compound  system  theory  remark  result
substrate-free HfO2 film 6 cation layers thick, cut parallel to the (010) plane of the antipolar Pbca crystal  indexing cell 10.0 × 5.2 × 5.0 Å, biaxial strain: -3%, adsorbates: none  r²SCAN+rVV10  the same calculation in HSE06 missed its lab check; the k-mesh can miss a band edge  ionisation potential from the bulk valence band maximum averaged over the two faces 8.18 eV
gas-phase abstraction Co(tmeda)Cl2 + SiH3 → Co(tmeda)Cl + SiH3Cl  tmeda: tetramethylethylenediamine  ωB97X-D3(BJ)  -  reaction entropy ΔSr (298 K, 1 bar) 12.9 J/(mol K); zero-point energy correction to the reaction enthalpy 5.9 kJ/mol